Calculated properties

DFT-r2SCAN predicts that BaPoO3 [P2_1/m] has an EFG tensor eigenvalue V_zz for Ba of 7.53 ×10²¹ V/m², an EFG asymmetry parameter η at the Ba site of 0.63, an absolute value of the nuclear quadrupole coupling constant of barium of 43.0 MHz, a highest zero-field quadrupole resonance frequency of the Ba nuclei of 22.9 MHz, an EFG tensor eigenvalue V_zz for Po of -63.8 ×10²¹ V/m² and an EFG asymmetry parameter η at the Po site of 0.50.